Simulation summary

HSE run on Ti4ZnN2 in Cmcm, neutral O interstitial, 42-atom cell, from the pure elements (remark: doubtful: it includes the strain energy of another functional's geometry) finished: E_form = -2.91 eV